Relaxed structures from a DFT study of these cases:
- N on C's site with added H near the interface of SiO2 on the polar faces of 4H-SiC
- N on C's site near the interface of SiO2 on the polar faces of 4H-SiC

They can include metastable forms and reference structures, such as a clean host or a free molecule. Learned potentials proposed many of the starting structures, and made any amorphous part.

A periodic cell (C90H9NO63Si120, charge +1, net moment 1 μB), relaxed in r2SCAN:
283
Lattice="11.0972 0 0 -0.4268 11.089 0 -0.8096 0.6209 25.9901" pbc="T T T"
C 4.061 4.648 0.496
C 4.931 1.647 0.641
C 3.171 7.639 0.62
C 7.96 1.053 0.728
C 0.972 5.314 0.718
C 6.158 6.878 0.693
C 8.277 9.04 0.698
C 10.851 0.124 0.757
C 1.885 2.394 0.75
C 10.012 3.063 0.777
C 7.032 3.903 0.769
C 9.184 6.08 0.805
C 0.185 8.303 0.797
C 5.303 9.83 0.779
C 2.318 10.573 0.751
Si 3.625 2.912 1.22
Si 2.754 5.867 1.155
Si 6.595 2.187 1.335
Si 5.738 5.144 1.28
Si 7.854 7.334 1.341
Si 4.877 8.099 1.323
Si 1.898 8.833 1.333
Si 7.034 10.334 1.259
Si 1.459 0.674 1.368
Si 0.604 3.591 1.369
Si 8.738 4.331 1.376
Si -0.224 6.599 1.423
Si 9.984 9.512 1.368
Si 4.033 11.056 1.352
Si 9.634 1.377 1.483
C 2.751 5.859 3.116
C 6.596 2.165 3.228
C 3.619 2.913 3.155
C 5.729 5.128 3.185
C 7.876 7.333 3.228
C 4.877 8.088 3.214
C 1.907 8.821 3.228
C 7.034 10.325 3.187
C 4.035 11.051 3.237
C 1.47 0.682 3.254
C 9.604 1.4 3.322
C 0.619 3.622 3.252
C 8.737 4.372 3.252
C -0.22 6.587 3.28
C 10.001 9.535 3.254
Si 6.171 0.443 3.85
Si 3.185 1.193 3.845
Si 5.311 3.404 3.823
Si 2.339 4.143 3.803
Si 7.439 5.609 3.841
Si 4.448 6.357 3.81
Si 1.498 7.088 3.838
Si 6.592 8.585 3.827
Si 0.212 1.909 3.908
Si 8.302 2.647 3.872
Si 10.447 4.859 3.876
Si 9.583 7.818 3.878
Si 3.608 9.325 3.86
Si 0.619 10.04 3.871
Si 8.726 10.764 3.888
C 5.314 3.4 5.73
C 2.34 4.146 5.72
C 7.445 5.611 5.738
C 4.453 6.361 5.722
C 1.494 7.092 5.74
C 6.59 8.579 5.734
C 6.171 0.435 5.754
C 3.185 1.19 5.759
C 0.203 1.91 5.79
C 8.305 2.649 5.757
C 10.447 4.865 5.76
C 9.586 7.821 5.766
C 3.609 9.327 5.769
C 0.622 10.044 5.772
C 8.723 10.768 5.777
Si 6.596 2.161 6.346
Si 5.731 5.131 6.344
Si 1.482 0.68 6.397
Si 9.581 1.408 6.375
Si 3.609 2.92 6.354
Si 0.64 3.643 6.368
Si 8.734 4.379 6.356
Si 2.761 5.864 6.367
Si -0.214 6.593 6.361
Si 7.866 7.342 6.355
Si 4.885 8.083 6.366
Si 1.906 8.814 6.385
Si 10.01 9.544 6.393
Si 7.014 10.289 6.389
Si 4.039 11.051 6.393
C 6.6 2.162 8.237
C 8.743 4.377 8.24
C 5.729 5.134 8.235
C -0.209 6.595 8.243
C 7.864 7.348 8.238
C 1.481 0.68 8.298
C 9.576 1.403 8.255
C 3.607 2.925 8.261
C 0.648 3.64 8.254
C 2.755 5.863 8.271
C 4.883 8.084 8.27
C 1.909 8.815 8.283
C 10.011 9.547 8.284
C 7.009 10.292 8.293
C 4.042 11.07 8.339
Si 4.902 1.741 8.839
Si 10.043 3.117 8.843
Si 7.011 3.895 8.818
Si 9.168 6.132 8.824
Si 7.874 0.929 8.9
Si 1.911 2.412 8.908
Si 4.033 4.648 8.899
Si 1.052 5.359 8.906
Si 6.167 6.85 8.886
Si 3.184 7.581 8.917
Si 0.196 8.31 8.903
Si 8.297 9.059 8.906
Si 5.307 9.796 8.934
Si 2.329 10.533 8.929
Si -0.667 11.276 8.908
N 4.972 2.025 10.703
C 10.06 3.093 10.71
C 7.017 3.892 10.672
C 9.165 6.13 10.677
C 7.84 0.933 10.816
C 1.944 2.399 10.821
C 4.038 4.659 10.814
C 1.049 5.339 10.823
C 6.176 6.821 10.787
C 3.182 7.568 10.831
C 0.169 8.279 10.799
C 8.288 9.056 10.805
C 5.322 9.723 10.844
C 2.27 10.476 10.822
C -0.677 11.279 10.805
H 4.734 1.045 11.085
Si 8.757 4.375 11.105
Si 1.465 0.671 11.427
Si 6.674 2.248 11.434
Si 5.782 5.107 11.393
Si -0.267 6.552 11.41
Si 7.883 7.304 11.399
Si 1.854 8.753 11.448
Si 10.005 9.541 11.41
Si 9.579 1.428 11.459
Si 3.581 3.002 11.486
Si 0.611 3.617 11.461
Si 2.75 5.859 11.466
Si 4.902 8.008 11.49
Si 7.01 10.277 11.459
Si 3.901 10.553 11.694
C 8.734 4.325 12.829
C 1.468 0.661 13.277
C 6.587 2.155 13.34
C 5.813 5.064 13.272
C -0.298 6.514 13.315
C 7.895 7.259 13.297
C 1.856 8.76 13.329
C 10.008 9.549 13.28
C 7.01 10.265 13.341
C 9.571 1.439 13.436
C 3.598 2.891 13.421
C 0.561 3.606 13.414
C 2.776 5.838 13.373
C 4.912 8.02 13.438
C 3.992 10.897 13.524
Si 7.631 5.425 13.809
Si 8.346 2.864 13.883
Si 10.187 4.773 13.867
Si 1.402 7.038 13.933
Si 9.589 7.803 13.868
Si 0.608 10.026 13.912
Si 8.721 10.764 13.948
Si 6.162 0.403 13.98
Si 3.148 1.126 13.976
Si 0.215 1.857 14.011
Si 5.346 3.399 13.959
Si 2.241 4.173 14.048
Si 4.548 6.267 13.951
Si 6.656 8.506 13.989
Si 3.53 9.14 14.119
C 8.698 4.382 15.157
H 1.248 7.088 15.382
O 9.534 7.94 15.497
O 6.079 0.468 15.588
O 2.94 1.065 15.606
O 5.504 3.585 15.588
O 4.779 6.114 15.575
O 6.986 8.555 15.616
O 0.682 10.21 15.552
O 8.728 10.512 15.577
O 0.413 1.645 15.668
O 2.008 4.429 15.665
O 3.287 8.84 15.714
Si 1.529 0.545 16.249
H 8.67 4.411 16.243
Si 8.484 9.002 16.158
Si 5.179 4.861 16.542
H 10.397 1.749 17.12
Si 2.392 5.06 17.125
Si 6.219 0.736 17.167
O 2.421 6.675 17.151
Si 3.049 8.173 17.189
O 7.451 1.763 17.335
O 3.876 4.499 17.423
O 6.275 5.233 17.659
O 8.76 8.958 17.72
O 4.882 1.445 17.758
O 4.518 8.127 17.843
O 1.246 11.482 17.84
O 6.046 10.37 17.85
O 10.015 1.505 17.974
O 2.052 9.052 18.108
O 1.482 4.488 18.329
Si 8.608 2.142 18.403
O 8.735 3.766 18.506
O 8.962 6.476 18.701
Si 5.571 9.036 18.656
O 6.784 8.043 19.04
Si 8.398 7.978 18.954
Si 1.473 10.304 18.967
Si 4.561 2.189 19.171
O 2.998 2.561 19.322
Si 5.894 5.011 19.267
O 5.494 3.459 19.438
Si 8.719 5.066 19.481
Si 1.875 3.654 19.682
H 4.843 5.913 19.726
O 0.049 10.034 19.662
O 8.15 1.452 19.792
O 4.871 9.529 20.009
O 7.244 5.213 20.135
O 0.526 2.948 20.236
O 2.514 10.639 20.181
O 4.988 1.128 20.301
O 9.045 8.586 20.289
O 9.822 4.855 20.633
Si 4.065 10.737 20.692
Si 10.082 9.699 20.832
O 2.418 4.643 20.875
Si 8.656 1.168 21.296
Si -0.519 3.59 21.314
O 9.239 10.988 21.327
O 9.501 2.481 21.748
O 1.052 6.705 21.749
O -0.226 9.038 22.082
O 7.337 0.929 22.222
Si 1.645 5.252 22.174
O 4.514 10.65 22.246
O 0.405 4.224 22.509
Si 0.199 7.645 22.755
Si 5.613 11.521 23.079
O 9.967 6.806 23.195
O 2.534 5.52 23.501
O 5.21 1.573 23.832
O 1.147 7.922 24.046
O 8.827 4.476 24.096
O 4.118 3.714 24.222
O 9.768 2.048 24.318
O 5.084 6.004 24.307
O 3.939 8.197 24.264
O 6.683 8.258 24.274
O 2.387 10.131 24.328
O 8.708 10.39 24.329
O 6.156 10.664 24.325
O -0.002 11.248 24.328
O 2.614 1.603 24.364
Si 9.59 5.891 24.464
Si 3.682 5.19 24.597
Si 4.071 2.218 24.745
Si 5.323 7.528 24.812
Si 2.443 8.575 24.758
Si 7.319 9.681 24.834
Si 1.498 11.334 24.895
Si 9.632 11.639 24.881
Si 8.796 3.137 25.038
O 7.443 2.154 25.32
O -0.094 5.672 25.28
O 8.555 6.784 25.348
H 0.994 3.025 25.645
H 6.253 4.51 25.664
H -0.643 8.879 25.691
H 4.459 10.461 25.676

A periodic cell (C90H9NO63Si120), relaxed in r2SCAN:
283
Lattice="11.0972 0 0 -0.4268 11.089 0 -0.8096 0.6209 25.9901" pbc="T T T"
C 4.064 4.632 0.504
C 4.934 1.632 0.644
C 3.173 7.622 0.625
C 7.963 1.039 0.73
C 0.975 5.299 0.723
C 6.16 6.861 0.697
C 8.279 9.024 0.697
C 10.853 0.108 0.758
C 1.889 2.379 0.754
C 10.017 3.049 0.78
C 7.035 3.887 0.773
C 9.186 6.064 0.809
C 0.186 8.286 0.798
C 5.306 9.813 0.779
C 2.32 10.557 0.753
Si 3.628 2.896 1.23
Si 2.757 5.85 1.167
Si 6.598 2.172 1.342
Si 5.741 5.127 1.291
Si 7.856 7.319 1.347
Si 4.88 8.082 1.329
Si 1.899 8.815 1.338
Si 7.036 10.318 1.264
Si 1.462 0.658 1.373
Si 0.609 3.576 1.378
Si 8.74 4.315 1.384
Si -0.222 6.583 1.43
Si 9.986 9.496 1.371
Si 4.036 11.04 1.357
Si 9.636 1.362 1.488
C 2.754 5.839 3.124
C 6.597 2.148 3.231
C 3.622 2.895 3.159
C 5.731 5.109 3.192
C 7.878 7.316 3.23
C 4.88 8.069 3.215
C 1.908 8.802 3.229
C 7.036 10.309 3.187
C 4.037 11.033 3.237
C 1.471 0.665 3.255
C 9.604 1.384 3.324
C 0.622 3.606 3.258
C 8.738 4.354 3.257
C -0.219 6.569 3.284
C 10.002 9.518 3.254
Si 5.312 3.384 3.838
Si 2.344 4.122 3.819
Si 4.451 6.338 3.822
Si 1.5 7.068 3.848
Si 6.594 8.568 3.833
Si 6.173 0.426 3.855
Si 3.187 1.175 3.852
Si 0.213 1.892 3.914
Si 8.302 2.63 3.883
Si 10.448 4.842 3.886
Si 7.44 5.592 3.851
Si 9.584 7.801 3.884
Si 3.609 9.305 3.863
Si 0.621 10.022 3.876
Si 8.728 10.747 3.893
C 5.315 3.378 5.741
C 2.347 4.12 5.735
C 7.443 5.593 5.744
C 4.455 6.342 5.729
C 1.497 7.068 5.745
C 6.591 8.563 5.734
C 6.172 0.415 5.75
C 3.186 1.169 5.757
C 0.203 1.894 5.788
C 8.301 2.63 5.764
C 10.445 4.848 5.764
C 9.586 7.804 5.768
C 3.61 9.303 5.761
C 0.623 10.025 5.77
C 8.725 10.752 5.775
Si 1.481 0.664 6.4
Si 9.582 1.392 6.382
Si 6.592 2.137 6.367
Si 3.617 2.887 6.386
Si 0.64 3.627 6.377
Si 8.731 4.36 6.369
Si 5.73 5.111 6.362
Si 2.766 5.84 6.386
Si -0.214 6.576 6.371
Si 7.866 7.325 6.363
Si 4.887 8.066 6.375
Si 1.908 8.793 6.388
Si 10.011 9.528 6.398
Si 7.017 10.274 6.395
Si 4.04 11.026 6.389
C 8.734 4.359 8.247
C 5.725 5.112 8.247
C -0.211 6.581 8.248
C 7.861 7.332 8.239
C 1.478 0.667 8.288
C 9.58 1.391 8.255
C 6.592 2.13 8.255
C 3.621 2.875 8.298
C 0.644 3.629 8.251
C 2.764 5.834 8.286
C 4.887 8.068 8.271
C 1.909 8.792 8.276
C 10.011 9.533 8.282
C 7.013 10.279 8.287
C 4.038 11.028 8.298
Si 6.997 3.867 8.834
Si 9.164 6.117 8.831
Si 7.882 0.913 8.911
Si 4.907 1.655 8.904
Si 1.902 2.399 8.921
Si 10.041 3.106 8.851
Si 4.036 4.599 8.939
Si 1.054 5.345 8.916
Si 6.162 6.833 8.896
Si 3.19 7.561 8.924
Si 0.199 8.3 8.906
Si 8.295 9.044 8.909
Si 5.308 9.788 8.939
Si 2.326 10.517 8.914
Si -0.665 11.263 8.913
C 10.045 3.095 10.713
C 6.978 3.85 10.685
C 9.158 6.121 10.679
C 7.871 0.923 10.822
N 4.977 1.668 10.78
C 1.88 2.414 10.805
C 4.038 4.547 10.845
C 1.049 5.342 10.825
C 6.156 6.834 10.793
C 3.194 7.552 10.829
C 0.19 8.295 10.797
C 8.286 9.045 10.803
C 5.282 9.826 10.841
C 2.316 10.512 10.787
C -0.678 11.271 10.802
Si 8.732 4.357 11.107
Si 1.471 0.676 11.421
Si 6.633 2.175 11.434
Si 5.755 5.088 11.403
Si -0.258 6.561 11.409
Si 7.874 7.299 11.399
Si 1.899 8.79 11.429
Si 10.008 9.543 11.407
Si 9.588 1.424 11.459
Si 0.6 3.624 11.461
Si 2.77 5.816 11.469
Si 4.892 8.078 11.476
Si 7.006 10.279 11.451
Si 3.955 11.06 11.534
Si 3.565 2.794 11.567
H 3.346 1.231 12.084
C 8.734 4.339 12.83
C 1.449 0.67 13.279
C 5.817 5.081 13.28
C -0.287 6.532 13.312
C 7.899 7.269 13.296
C 1.881 8.799 13.305
C 10.014 9.553 13.276
C 7.025 10.277 13.338
C 9.574 1.453 13.437
C 6.59 2.17 13.354
C 0.564 3.624 13.418
C 2.779 5.862 13.374
C 4.92 8.048 13.418
C 4.048 10.95 13.45
C 3.586 2.961 13.529
Si 7.632 5.438 13.808
Si 3.166 1.148 13.931
Si 8.345 2.876 13.879
Si 10.193 4.787 13.862
Si 4.552 6.295 13.935
Si 1.42 7.077 13.91
Si 9.594 7.813 13.862
Si 0.613 10.044 13.902
Si 8.73 10.774 13.94
Si 6.174 0.416 13.981
Si 0.219 1.871 14.008
Si 5.344 3.423 13.985
Si 6.661 8.524 13.977
Si 2.242 4.207 14.071
Si 3.565 9.206 14.055
C 8.706 4.398 15.154
H 1.262 7.152 15.358
O 9.534 7.946 15.494
O 0.666 10.207 15.55
O 6.097 0.47 15.595
O 2.955 1.019 15.581
O 5.561 3.627 15.614
O 4.789 6.155 15.566
O 6.987 8.569 15.612
O 8.736 10.524 15.574
O 0.425 1.659 15.669
O 1.956 4.499 15.683
O 3.326 8.931 15.67
Si 8.487 9.014 16.145
Si 1.541 0.546 16.224
H 8.681 4.43 16.241
Si 5.192 4.909 16.535
H 10.411 1.751 17.112
Si 2.396 5.13 17.117
O 2.451 6.746 17.125
Si 3.082 8.243 17.133
Si 6.231 0.765 17.162
O 7.455 1.803 17.339
O 3.876 4.545 17.403
O 6.269 5.294 17.672
O 8.759 8.97 17.713
O 4.888 1.468 17.756
O 4.548 8.183 17.8
O 1.235 11.509 17.828
O 6.082 10.417 17.874
O 10.024 1.538 17.974
O 2.094 9.106 18.084
Si 8.616 2.166 18.401
O 1.505 4.583 18.352
O 8.735 3.789 18.531
Si 5.583 9.076 18.645
O 8.957 6.495 18.713
Si 1.484 10.336 18.945
Si 8.396 8.001 18.95
O 6.784 8.076 19.056
Si 4.56 2.223 19.157
O 2.995 2.6 19.301
Si 5.885 5.05 19.268
O 5.488 3.495 19.428
Si 8.708 5.09 19.497
Si 1.886 3.703 19.673
H 4.832 5.944 19.742
O 0.068 10.034 19.655
O 8.163 1.466 19.791
O 4.857 9.561 19.991
O 7.232 5.243 20.147
O 0.528 3.001 20.217
O 2.51 10.681 20.175
O 4.981 1.169 20.301
O 9.05 8.607 20.285
O 9.805 4.883 20.659
Si 4.062 10.773 20.678
Si -0.999 9.709 20.823
O 2.44 4.653 20.896
Si 8.672 1.179 21.291
Si -0.516 3.614 21.309
O 9.263 11.003 21.324
O 9.519 2.491 21.744
O 1.057 6.709 21.756
O -0.223 9.038 22.079
O 7.354 0.937 22.222
Si 1.654 5.259 22.185
O 4.52 10.673 22.232
O 0.41 4.233 22.512
Si 0.197 7.647 22.757
Si 5.625 11.527 23.073
O 9.968 6.804 23.201
O 2.534 5.527 23.518
O 5.225 1.575 23.839
O 8.838 4.463 24.097
O 1.142 7.921 24.051
O 4.101 3.701 24.221
O 9.774 2.033 24.318
O 5.087 5.987 24.313
O 3.939 8.178 24.267
O 6.681 8.245 24.276
O 2.395 10.115 24.333
O 8.711 10.376 24.33
O 6.162 10.652 24.31
O 0.003 11.233 24.33
O 2.622 1.582 24.364
Si 9.595 5.88 24.468
Si 3.682 5.179 24.609
Si 4.074 2.206 24.75
Si 5.325 7.511 24.819
Si 2.445 8.559 24.765
Si 7.319 9.67 24.834
Si 1.502 11.316 24.9
Si 9.636 11.625 24.884
Si 8.804 3.123 25.042
O 7.451 2.14 25.322
O -0.089 5.665 25.283
O 8.553 6.766 25.351
H 0.998 3.012 25.649
H 6.256 4.496 25.668
H -0.642 8.861 25.693
H 4.463 10.444 25.676

A periodic cell (C90H9NO63Si120, charge +2), relaxed in HSE06:
283
Lattice="11.0972 0 0 -0.4268 11.089 0 -0.8096 0.6209 25.9901" pbc="T T T"
C 4.071 4.628 0.517
C 3.181 7.615 0.639
C 7.973 1.04 0.746
C 4.946 1.628 0.663
C 0.98 5.295 0.736
C 6.167 6.856 0.718
C 8.282 9.023 0.716
C 10.863 0.107 0.787
C 1.898 2.374 0.782
C 10.024 3.044 0.811
C 7.043 3.884 0.799
C 9.196 6.061 0.823
C 0.194 8.282 0.82
C 5.318 9.808 0.794
C 2.33 10.553 0.777
Si 3.643 2.895 1.233
Si 2.764 5.844 1.174
Si 5.746 5.123 1.301
Si 4.887 8.077 1.337
Si 1.91 8.807 1.343
Si 7.046 10.319 1.275
Si 1.471 0.652 1.385
Si 6.607 2.169 1.361
Si 0.617 3.576 1.389
Si 8.748 4.313 1.403
Si -0.215 6.577 1.448
Si 7.863 7.314 1.357
Si 9.988 9.49 1.377
Si 4.05 11.035 1.361
Si 9.642 1.358 1.505
C 2.763 5.834 3.139
C 3.636 2.898 3.171
C 5.739 5.106 3.212
C 7.886 7.312 3.248
C 4.889 8.066 3.23
C 1.922 8.791 3.239
C 7.046 10.305 3.204
C 4.054 11.026 3.249
C 1.483 0.659 3.288
C 9.607 1.38 3.347
C 6.605 2.146 3.256
C 0.632 3.608 3.277
C 8.747 4.35 3.283
C -0.21 6.564 3.307
C 10.005 9.51 3.267
Si 3.222 1.18 3.823
Si 5.324 3.385 3.85
Si 2.356 4.121 3.825
Si 4.46 6.335 3.828
Si 6.603 8.564 3.839
Si 0.623 9.991 3.847
Si 6.189 0.422 3.864
Si 0.207 1.903 3.895
Si 8.306 2.629 3.899
Si 10.454 4.839 3.901
Si 7.448 5.589 3.862
Si 1.51 7.058 3.855
Si 9.589 7.793 3.894
Si 3.621 9.298 3.865
Si 8.735 10.741 3.901
C 4.464 6.339 5.74
C 6.6 8.56 5.746
C 6.185 0.412 5.766
C 3.229 1.173 5.752
C 0.213 1.889 5.79
C 8.309 2.624 5.792
C 5.323 3.375 5.763
C 2.359 4.118 5.751
C 10.456 4.838 5.788
C 7.454 5.589 5.76
C 1.505 7.062 5.758
C 9.596 7.801 5.785
C 3.619 9.301 5.772
C 0.628 9.988 5.764
C 8.734 10.746 5.79
Si 1.527 0.623 6.094
Si 9.578 1.379 6.394
Si 6.594 2.132 6.385
Si 3.627 2.9 6.399
Si 0.66 3.633 6.39
Si 8.738 4.357 6.384
Si 5.742 5.112 6.367
Si 2.777 5.841 6.392
Si -0.206 6.572 6.38
Si 7.873 7.322 6.369
Si 4.899 8.06 6.375
Si 1.928 8.775 6.391
Si 10.006 9.522 6.411
Si 7.025 10.267 6.402
Si 4.066 11.014 6.39
H 0.932 1.219 7.576
C 7.867 7.332 8.248
C 9.585 1.387 8.276
C 6.582 2.127 8.289
C 3.623 2.885 8.323
C 0.657 3.623 8.279
C 8.739 4.354 8.267
C 5.734 5.116 8.255
C 2.766 5.844 8.295
C -0.206 6.583 8.259
C 4.891 8.069 8.275
C 1.906 8.804 8.282
C 10.014 9.536 8.3
C 7.018 10.281 8.298
C 4.037 11.036 8.305
C 1.443 0.709 8.418
Si 6.999 3.868 8.847
Si 9.167 6.117 8.838
Si 7.876 0.915 8.929
Si 4.892 1.659 8.929
Si 10.045 3.107 8.873
Si 4.049 4.625 8.932
Si 1.057 5.355 8.928
Si 6.171 6.838 8.9
Si 3.196 7.57 8.928
Si 0.197 8.299 8.918
Si 8.294 9.039 8.919
Si 5.318 9.782 8.93
Si 2.341 10.514 8.901
Si 1.932 2.459 9.012
Si 10.376 11.241 8.994
C 10.061 3.091 10.732
C 6.97 3.845 10.697
C 9.162 6.123 10.685
C 7.857 0.93 10.839
C 4.051 4.6 10.837
C 1.055 5.346 10.835
C 6.165 6.843 10.795
C 3.196 7.574 10.83
C 0.194 8.304 10.804
C 8.292 9.05 10.812
C 5.304 9.813 10.832
C 2.325 10.558 10.79
N 4.88 1.66 10.875
C 1.931 2.42 10.882
C -0.691 11.275 10.853
Si 8.737 4.357 11.11
Si 1.457 0.682 11.442
Si 5.777 5.11 11.412
Si -0.258 6.565 11.419
Si 7.883 7.302 11.409
Si 1.896 8.805 11.432
Si 10.006 9.535 11.435
Si 9.574 1.438 11.501
Si 6.625 2.181 11.474
Si 3.598 2.929 11.546
Si 0.601 3.638 11.5
Si 2.764 5.849 11.476
Si 4.899 8.07 11.484
Si 7.022 10.281 11.466
Si 4.013 10.991 11.494
C 8.736 4.34 12.83
C 1.472 0.682 13.283
C 5.818 5.089 13.279
C -0.287 6.535 13.313
C 7.9 7.271 13.296
C 1.878 8.807 13.297
C 10.014 9.556 13.291
C 7.018 10.285 13.343
C 6.602 2.181 13.375
C 0.561 3.631 13.433
C 2.787 5.865 13.37
C 4.92 8.065 13.414
C 4.018 11.002 13.388
C 9.575 1.458 13.458
C 3.594 2.92 13.467
Si 7.637 5.443 13.81
Si 8.353 2.889 13.896
Si 10.188 4.798 13.868
Si 4.559 6.307 13.943
Si 1.42 7.08 13.91
Si 9.593 7.814 13.875
Si 0.614 10.048 13.91
Si 6.169 0.432 13.984
Si 3.154 1.15 13.983
Si 0.222 1.878 14.024
Si 5.352 3.43 13.985
Si 6.666 8.529 13.983
Si 3.553 9.216 14.048
Si 8.727 10.773 13.961
Si 2.241 4.21 14.066
C 8.707 4.412 15.149
H 1.263 7.161 15.355
O 9.533 7.939 15.497
O 0.672 10.22 15.544
O 6.048 0.463 15.587
O 2.955 1.026 15.602
O 5.518 3.641 15.602
O 4.81 6.169 15.559
O 6.992 8.562 15.603
O 8.732 10.508 15.58
O 0.439 1.663 15.669
O 1.995 4.489 15.669
O 3.326 8.952 15.654
Si 1.532 0.545 16.249
H 8.685 4.448 16.234
Si 8.485 9 16.158
Si 5.191 4.925 16.543
H 10.413 1.808 17.133
Si 2.398 5.146 17.115
O 2.442 6.76 17.074
Si 3.077 8.255 17.128
Si 6.222 0.751 17.165
O 7.457 1.771 17.324
O 3.877 4.579 17.405
O 6.274 5.285 17.67
O 8.753 8.945 17.717
O 4.889 1.46 17.758
O 4.536 8.191 17.793
O 1.227 11.497 17.84
O 6.071 10.398 17.852
O 10.015 1.544 17.968
O 2.079 9.107 18.065
O 1.505 4.598 18.338
Si 8.604 2.159 18.401
O 8.711 3.781 18.511
Si 5.578 9.071 18.648
O 8.945 6.478 18.718
Si 8.387 7.981 18.961
Si 1.475 10.318 18.96
O 6.776 8.07 19.052
Si 4.551 2.22 19.157
O 2.991 2.614 19.27
Si 5.881 5.039 19.271
O 5.484 3.486 19.414
Si 8.698 5.071 19.496
Si 1.887 3.713 19.661
H 4.829 5.937 19.737
O 0.063 10.011 19.662
O 8.165 1.461 19.791
O 4.859 9.567 19.987
O 7.226 5.226 20.148
O 0.535 3.006 20.196
O 2.507 10.654 20.178
O 4.949 1.169 20.304
O 9.045 8.587 20.287
O 9.793 4.848 20.651
Si 4.056 10.767 20.682
Si 10.091 9.687 20.829
O 2.443 4.658 20.882
Si 8.678 1.164 21.288
Si -0.507 3.595 21.299
O 9.25 10.977 21.319
O 9.547 2.458 21.744
O 1.067 6.699 21.772
O -0.231 9.017 22.084
O 7.359 0.933 22.22
Si 1.662 5.245 22.18
O 4.527 10.673 22.23
O 0.421 4.217 22.495
Si 0.206 7.636 22.767
Si 5.635 11.52 23.069
O 9.985 6.792 23.232
O 2.543 5.494 23.518
O 5.237 1.557 23.855
O 8.838 4.462 24.139
O 1.154 7.919 24.059
O 9.77 2.03 24.349
O 4.134 3.695 24.25
O 5.092 5.986 24.336
O 3.948 8.178 24.292
O 6.693 8.237 24.31
O 6.175 10.645 24.308
O 2.635 1.584 24.395
O 2.401 10.115 24.363
O 8.724 10.371 24.369
O 0.011 11.243 24.361
Si 9.604 5.875 24.493
Si 3.692 5.171 24.609
Si 4.093 2.198 24.759
Si 5.331 7.508 24.834
Si 2.452 8.556 24.772
Si 7.324 9.668 24.845
Si 1.512 11.318 24.917
Si 9.643 11.625 24.904
Si 8.805 3.119 25.068
O -0.088 5.655 25.32
O 7.456 2.14 25.366
O 8.574 6.762 25.387
H 1.005 2.998 25.677
H 6.264 4.493 25.694
H -0.635 8.852 25.716
H 4.482 10.437 25.691
